Calculated properties

Ge substituting for In (next to 2 As and 2 P) in In3PAsSb (P-4m2) (1 in 12) was studied in LDA, where its calculated HOMO-LUMO gap equals 0.000 eV. PdIn2 (I4/mcm) was studied in PBEsol, where its frequency of the lowest Γ-point optical mode (negative values denote imaginary frequencies) equals 77.71 cm-1. Within PBEsol, Pt substituting for Ni (site 1 of 4) in Mn3Fe3Co2Ni4 (P4mm) (25% Pt) is found to have a DOS near EF (about ±0.4 eV) of 1.211 states/eV per atom, a spin polarization around the Fermi energy of 12.79 % and a largest local magnetic moment (spin contribution) of 2.605 μ_B. The neutral As_i defect in arsenic (P-3m1) (supercell size: 36 atoms) was studied in HSE06+D3(BJ), where its calculated HOMO-LUMO gap equals 0.000 eV.